Simulation summary

[r2SCAN+rVV10] Cu(111) (clean surface), surface Cu atom (bonded to 9 Cu, and to I of the adsorbate; level with the adsorbate-free surface's top heavy atom; one of 11 alike) beside reacted GeI4 (split into GeI (on Cu) and 3 × I (on Cu)), coverage 1.14 per nm² (remark: other products may be lower): shortest Cu–Cu bond = 2.48 Å, longest Cu–Cu bond = 2.55 Å, distance from surface Cu to the bonded I atom of the adsorbate = 2.71 Å